Relaxed structures from a DFT study of the reaction TaI5* → TaI4* + I* on Al-terminated Al3Ta(110) precovered with 7.2 CH3 per nm²

They can include metastable forms and reference structures, such as a clean host or a free molecule. Learned potentials proposed many of the starting structures, and made any amorphous part.

A slab (Al66C10H30Ta18), relaxed in rev-vdW-DF2 with the first 48 atoms held:
124
Lattice="10.8783 0 0 -2.7196 12.8247 0 0 0 30" pbc="T T F"
Al 1.36 2.138 6
Al 4.079 2.138 6
Al 6.799 2.138 6
Al 9.518 2.138 6
Al -1.36 6.412 6
Al 1.36 6.412 6
Al 4.079 6.412 6
Al 6.799 6.412 6
Al -1.36 10.687 6
Al 1.36 10.687 6
Al 4.079 10.687 6
Al 6.799 10.687 6
Al 0 0 7.36
Ta 2.72 0 7.36
Al 5.439 0 7.36
Ta 8.159 0 7.36
Ta 0 4.275 7.36
Al 2.72 4.275 7.36
Ta 5.439 4.275 7.36
Al 8.159 4.275 7.36
Al 0 8.55 7.36
Ta 2.72 8.55 7.36
Al 5.439 8.55 7.36
Ta 8.159 8.55 7.36
Al 1.36 2.138 8.72
Al 4.079 2.138 8.72
Al 6.799 2.138 8.72
Al 9.518 2.138 8.72
Al -1.36 6.412 8.72
Al 1.36 6.412 8.72
Al 4.079 6.412 8.72
Al 6.799 6.412 8.72
Al -1.36 10.687 8.72
Al 1.36 10.687 8.72
Al 4.079 10.687 8.72
Al 6.799 10.687 8.72
Ta 0 0 10.079
Al 2.72 0 10.079
Ta 5.439 0 10.079
Al 8.159 0 10.079
Al 0 4.275 10.079
Ta 2.72 4.275 10.079
Al 5.439 4.275 10.079
Ta 8.159 4.275 10.079
Ta 0 8.55 10.079
Al 2.72 8.55 10.079
Ta 5.439 8.55 10.079
Al 8.159 8.55 10.079
Al 4.064 2.144 11.448
Al 9.516 2.162 11.399
Al 4.068 6.437 11.399
Al -1.342 10.666 11.373
Al 1.371 10.668 11.376
Al 1.34 2.108 11.464
Al 6.809 2.157 11.457
Al -1.357 6.406 11.45
Al 1.365 6.374 11.47
Al 6.782 6.43 11.453
Al 4.07 10.7 11.473
Al 6.812 10.694 11.455
Ta 8.181 0.016 12.707
Ta 5.403 4.295 12.708
Ta 8.179 8.556 12.703
Ta 0.034 12.777 12.715
Ta -0.05 4.233 12.824
Al 8.091 4.354 12.923
Ta 2.734 8.538 12.865
Al 5.49 8.676 12.934
Al -2.7 12.744 12.923
Al 5.459 0.097 12.972
Al 2.673 4.16 12.986
Al 0.023 8.482 12.974
Al 9.499 2.027 14.005
Al 4.087 6.308 14.003
Al -1.32 10.635 13.973
Al 1.357 10.71 13.979
Al 9.461 6.598 14.237
Al 1.443 1.854 14.259
Al 6.817 2.097 14.283
Al 4.109 2.178 14.258
Al 1.294 6.242 14.257
Al 6.774 6.389 14.272
Al 6.857 10.695 14.306
Al 4.099 10.947 14.278
H -0.328 4.374 15.029
H 3.049 8.671 15.098
C 9.867 3.515 15.316
C 3.809 7.855 15.294
H 4.745 8.356 15.571
H 8.936 3.987 15.651
C 1.006 1.256 16.137
H 0.024 0.759 16.21
C 3.901 2.574 16.227
H -0.49 3.066 16.172
C 1.711 5.783 16.183
C -1.18 7.024 16.197
H 3.39 7.361 16.181
C 3.594 11.166 16.224
H 1.774 0.493 16.341
C 7.091 2.059 16.28
H 2.7 5.316 16.314
C 6.537 6.238 16.271
H -0.306 7.68 16.333
C 6.976 10.668 16.316
H 2.681 11.778 16.328
H 8.079 1.649 16.544
H 2.951 3.071 16.46
H 4.715 3.255 16.515
H 0.967 5.041 16.511
H 5.583 5.751 16.524
H 8.808 7.608 16.471
H 6.334 1.4 16.731
H 6.993 3.054 16.74
H 7.343 5.616 16.694
H 6.274 9.928 16.736
H 7.986 10.384 16.653
H 4.403 11.719 16.724
H 3.967 1.662 16.84
H 6.573 7.217 16.774
H 3.434 10.223 16.768
H 6.73 11.649 16.753
H 1.068 2.02 16.925
H -1.089 6.172 16.885
H 1.641 6.637 16.873
